First-principles data

According to r²SCAN+U, O6PuSr2Y [No. 14] has a net magnetization of 0.00 μB/atom.